DFT results

DFT-r2SCAN gives Co4Ga3Sn (R-3m) a net spin moment of 0.3 Bohr magnetons per atom.